DFT results

Crystal	Symmetry	Case	Method	Remark	E_f [eV per atom]	observed
trigonal SnGe2Se2Te	P3m1	-	PET-OMat-S (machine-learned potential)	doubtful: it includes the strain energy of another functional's geometry	-0.2	-
orthorhombic K2CoFeF7	Imma	-	PBE+U	-	-2.8	-
β-Sb2Te3	-	-	DFT-PBEsol	doubtful: it includes the strain energy of another functional's geometry	-0.1	Sb2Te3 (rhombohedral, R-3m): formation enthalpy -0.117 eV/atom (298 K)
Al3PAs2	P3m1	-	SCAN	doubtful: it includes the strain energy of another functional's geometry	-0.7	-
orthorhombic Zr2TiVSi4	Pmm2	-	r2SCAN+rVV10	doubtful: it includes the strain energy of another functional's geometry	-0.5	-
rhombohedral PbSi4C5	R3m	-	DFT-r2SCAN	doubtful: it includes the strain energy of another functional's geometry	0.2	-
monoclinic Pb3Ge5	Cm	-	DFT-PBEsol	-	0.3	-
trigonal Sn2SeTe3	P3m1	-	rev-vdW-DF2	-	-0.1	-
InGaNSb	P3m1	-	DFT-PBE	-	0.0	-
Hf2ZrV2O10	R3m	-	DFT-PBEsol	-	-3.0	-
trigonal TaMoSeTe3	P-3m1	-	rev-vdW-DF2	-	-0.3	-
orthorhombic CsGeBrI2	Pmm2	-	PET-MAD-S 1.6 (machine-learned potential)	-	-1.2	-
In3Sc2AlN6	P31m	-	DFT-PBEsol	doubtful: it includes the strain energy of another functional's geometry	-0.8	-
tetragonal WSiC2	P-4m2	-	PET-OMat-S (machine-learned potential)	-	0.4	-
InSbTe3	-	2D sheet	BLYP	doubtful: it includes the strain energy of another functional's geometry	-0.2	-
rhombohedral LaZnFeO4	R3m	-	DFT-r2SCAN	doubtful: it includes the strain energy of another functional's geometry	-2.3	-